Simulation summary

HSE predicts that Ga₅AgS₈ [P4̄2m] has a calculated bandgap of 2.33 eV.

r2SCAN0 predicts that Rh₈Ga₇MnF₄₈ [P1̄] has a calculated bandgap of 3.93 eV.